GaCoMnV (space group F-43m, cubic) was studied in r²SCAN, where its bulk modulus B equals 89 GPa.